DFT results

crystal & case & functional & breaking Mo-F bond distance at the TS [Å] & magnitude of the imaginary frequency at the transition state in the rigid-slab approximation [cm⁻¹] & net Bader charge on the adsorbate in the activated complex [e] & zero-point energy contribution to the forward activation barrier [eV] \\
\hline
elementary step MoF6* → MoF5* + F* on Al-covered Mo(321) with 5.4 preadsorbed Al atoms per nm² & 1.11 nm² surface supercell & rev-vdW-DF2 & 2.28 & 196 & -2.48 & -0.02 \\